{"formula": "L10 AuFe", "xc": "r2SCAN meta-GGA", "elastic constant (C11) [GPa]": 226, "elastic constant (C12) [GPa]": 119, "elastic constant (C13) [GPa]": 133, "elastic constant (C33) [GPa]": 209, "elastic constant (C44) [GPa]": 68.3, "elastic constant (C66) [GPa]": 31.6}